DFT results

We ran DFT-r2SCAN on an In atom (bonded to 6 O; 3.65 Å from the defect) at an O vacancy holding one H (charge -1; as H on metal; the missing O was bonded to 1 In and 2 Ga; nearest metals Ga at 1.7 Å, In at 1.8 Å, Ga at 2.1 Å, Ga at 3.0 Å and Ga at 3.5 Å) in amorphous In-Ga-Zn oxide (In:Ga:Zn = 2:3:1) (remark: such values missed their lab check, which had only other elements; a learned potential made the glass; the structure isn't a minimum in HSE06; metals trap two of the electrons, and in HSE06 such forms are almost never as stable as charge +1; includes a lasting rearrangement of the glass) and found that its C_Q (e²qQ/h) of ¹¹⁵In is 206 MHz and its ηQ is 0.21. When Cu on Zn's site next to Na on Zn's site in wurtzite ZnO [P63mc] (charge 0, spin 1, about Cs symmetry, nucleus: O with 1 Cu at 1.93 Å and 3 Zn at 1.99 to 2.02 Å, 1.93 Å from the atom with the most spin) is calculated with DFT-HSE06, the ¹⁷O isotropic hyperfine coupling constant is -4.80 MHz, the electron–nuclear dipolar coupling constant T for ¹⁷O (A∥ = A_iso + 2T) is 4.02 MHz, the CQ(¹⁷O) is 1.00 MHz, the quadrupolar asymmetry parameter ηQ is 0.08, the Voronoi spin population of the atom is 0.090 electrons and the Ns↑ − Ns↓ in the atom's PAW sphere is 0.002 electrons. When the gas-phase abstraction MoH2(EtCp)2 + H → MoH2(cyclo[C(CH2CH2)CHCHCHCH])(EtCp) + H2 is calculated with transition-state theory with Eckart tunneling on PW6B95-D3(BJ)//ωB97X-D3(BJ) (remark: not checked against measurements), the log₁₀ of the rate coefficient in cm³ molecule⁻¹ s⁻¹ at 100 °C in the high-pressure limit is -14.8, the log₁₀ of the rate coefficient in cm³ molecule⁻¹ s⁻¹ at 200 °C in the high-pressure limit is -14.0, the log₁₀ of the rate coefficient in cm³ molecule⁻¹ s⁻¹ at 300 °C in the high-pressure limit is -13.5 and the log₁₀ of the rate coefficient in cm³ molecule⁻¹ s⁻¹ at 400 °C in the high-pressure limit is -13.0. When a regular Hf-O bond near the interface of orthorhombic Hf0.5Zr0.5O2(100) on amorphous SiO2 (0.2 Å into the orthorhombic Hf0.5Zr0.5O2 from interface 1, total charge 0, reaction: among the atoms of Hf-O + HF, a step that breaks Zr-O, Hf-O, Hf-O, Hf-O, Si-O and F-H and forms Zr-O, Hf-O, Hf-O, Si-F and O-H) is calculated with r2SCAN+rVV10 (remark: one path at one site in one model; an end point may not be fully relaxed; the path dips below its end; not checked against measurements), the ΔE_rxn is -0.01 eV. We ran DFT-HSE06 on a vacancy of O next to a vacancy of O in θ-Al2O3 [C2/m] (charge -1, spin 1/2, on the O site with 3 Al at a mean 1.83 Å and the O site with 3 Al at a mean 1.79 Å, about C1 symmetry) and found that its total net spin on aluminum atoms is 0.72 electrons and its total net spin on oxygen atoms is 0.28 electrons. We ran HISS + transition-state theory with a kT/h prefactor on a vacant O site near the boundary between a nitrided SiO2 film and the polar faces of the 4H polytype of SiC (0.4 Å into the amorphous SiO2 from interface 1, the Si face, (0001), of 4H-SiC against nitrided SiO2, total charge +1, reaction: Si-H-Si → Si-Si + H on a nearby anion) (remark: one path at one site in one model; not checked against measurements) and found that its log10 of the zero-point-energy-corrected forward reaction frequency in Hz (s⁻¹) at 125 °C is -12.0, its log10 of the zero-point-energy-corrected forward reaction frequency in Hz (s⁻¹) at 400 °C is -1.6, its log10 k_−1 (k_−1 in s⁻¹, reverse step, ZPE-corrected) at 125 °C is -2.7 and its log10 k_−1 (k_−1 in s⁻¹, reverse step, ZPE-corrected) at 400 °C is 3.9. We ran transition-state theory on HSE06-D3(BJ)//r2SCAN+rVV10 on the etch step (*N)3SiF + HF(g) + HF(g) → (*N)2SiF2 + *NH + HF(g) (HF breaking the Si-N back bond, with a second HF as the proton's relay) on amorphous Si3N4 with NH2 and NH surface densities of 4.3 and 4.3 nm⁻² (central Si with r(Si–F) = 1.60 Å and r(Si–N) = 1.73, 1.76, 1.78 Å before reaction, scissile bond 1.78 Å, A_cell = 1.16 nm²) (remark: r2SCAN+rVV10 missed its lab check on barriers; a higher saddle may lie on the way; a proton is already shared or passed in the adsorbed state; its edge-sharing tetrahedra may be unusually reactive; one patch of a glass that a learned potential made; one site of one small amorphous model; the surface is metastable, as it has a lower form) and found that its common logarithm of the rate coefficient in s⁻¹ for crossing the barrier from the adsorbed state at 25 °C is -2.4, its common logarithm of the rate coefficient in s⁻¹ for crossing the barrier from the adsorbed state at 250 °C is 4.1 and its common logarithm of the rate coefficient in s⁻¹ for crossing the barrier from the adsorbed state at 600 °C is 7.6. We ran RPBE on OH adsorbed on bare ZrN(100) (coverage 0.73 per nm², intact) (remark: the program warned about an electronic state) and found that its shortest adsorbate–surface O–Zr distance is 2.03 Å. When an O atom (bonded to 2 In and 2 Ga at 1.83 to 2.22 Å) in amorphous In-Ga-Zn oxide (In:Ga:Zn = 3:2:1) (defect-free, quenched sample 5) is calculated with LAK on r2SCAN geometries (remark: such values missed their lab check; a learned potential made the glass), the ¹⁷O quadrupolar coupling constant C_Q is -2.91 MHz. We ran DFT-r2SCAN on P_Si + H near the SiO2/Si(001) interface (model 3) (in the silicon, 7.7 Å away from interface 1) (remark: one site in one model; the passivant doesn't stay bonded at the defect; not checked against measurements) and found that its energy required to move the bound H to an interstitial site 8.3 Å into the Si when the Fermi level lies at mid-gap of Si is 0.34 eV and its Eb (relative to H_i at 8.3 Å depth in Si, EF = EC of Si, positive if bound) is 0.67 eV. When the reaction Si-N + H2 → Si-H + H-N of one molecule with one Si-N bond in non-crystalline Hf2Si2O5N2 (product end of the path, representative 1.69 Å Si–N bond, Si with 2 O and 2 N, departing N with 3 Si at 120° and 151° to the bond) is calculated with r2SCAN+rVV10 (remark: a learned potential made the glass; other bonds change too; the attacked bond doesn't fully break), the distance of the departing nitrogen atom from the attacked silicon atom is 1.83 Å, the Si(attacked)–H(attacking, from the molecule) distance is 1.47 Å, the internuclear distance r between the attacking and transferred H atoms of the molecule is 2.41 Å and the r(leaving N···transferred H) is 1.03 Å. When conversion of surface-bound cyclo[CCH2CH2CCHCH2CHCH] to cyclo[CCCH2CH2CCHCH2CH] by O adatoms, with OH* as co-product, on Ir(100) is calculated with r2SCAN+rVV10//rev-vdW-DF2 (remark: not checked against measurements), the ΔE of reaction with adsorbates at infinite separation is -0.47 eV.